{"compound": "NiGe on Ge(110)", "expt.": "NiGe on Ge: Schottky barrier for electrons 0.51 eV (single crystal, (100) face, n-type, P incorporated at interface, current-voltage), Schottky barrier for holes 0.49 eV (film, 298 K, sulfur-segregated interface, approximate, I-V thermionic emission)", "method": "r2SCAN with HSE06 band edges", "electron Schottky barrier [eV]": 0.566, "hole Schottky barrier [eV]": 0.0869}
{"compound": "BeTe(110) (F-43m)/BaTiO3(110) (P4mm) interface, lattice match 3", "method": "r2SCAN+rVV10", "work of separation (WoS) [J/m²]": 1.09, "minimum distance across the interface d_min [Å]": 1.53, "interface dipole potential step ΔV [eV]": 1.56}